DFT results

missing O atom with 2 H atoms added, near the boundary of monoclinic HfO2(001) on amorphous SiO2, 6.2 Å into the a-SiO2 from interface 1; HISS (remark: one site in one model; a metastable level in HSE06; its depth differs with its charge; the same calculation in HSE06 missed its lab check); Et − EV (+2/+1, m-HfO2) 4.59 eV; Et − EV (+1/0, m-HfO2) 0.99 eV